DFT results

IrPt [P4/mmm, No. 123] | LDA (remark: doubtful: it includes the strain energy of another functional's geometry) | ΔH<sub>mix</sub> from the Fm-3m end members Pt and Ir: 115.3 meV per atom
pyrite-type RhSe2 [Pa-3] | PET-OMAD-S (machine-learned potential) | polycrystalline longitudinal sound velocity: 4.863 km s⁻¹ | polycrystalline transverse sound velocity: 2.469 km s⁻¹ | Debye temperature from elastic wave velocities: 315.1 K
AuCd-type MoPt, +2.25% biaxial strain in the (010) plane, other dimensions held | PBEsol | nearest-neighbor distance averaged over all atoms: 2.719 Å | minimum first-shell distance around Pt: 2.719 Å | maximum first-shell Pt–neighbour separation r<sub>max</sub>: 2.857 Å
BeZnSeTe [P3m1, No. 156], +1.5% biaxial strain in the (0001) plane | PBEsol (remark: without LO-TO splitting) | highest-frequency Γ mode without LO–TO splitting: 502 cm^-1
InGaN<sub>2</sub> [R3m, No. 160], -0.5% uniaxial strain along [0001] | PBEsol | average volume per atom: 13.3 Å^3/atom
BeCdSSe [P3m1] | LDA | direction-averaged hole mass m<sub>h</sub> (harmonic mean): 0.325 m0
rock salt strontium monosulfide [Fm-3m, No. 225] | GLLB-SC | electron effective mass: 0.44 m0
chalcopyrite CdGeP2 [I-42d] | PBE (remark: doubtful: it includes the strain energy of another functional's geometry) | formation enthalpy: -0.10 eV atom⁻¹; vs expt.: formation enthalpy = -97.2 kJ/mol